Task: estimate the r2SCAN+D3(BJ) result for AlGaP2 in P3m1.
Answer: hole effective mass (harmonic mean over directions) 0.333 m_0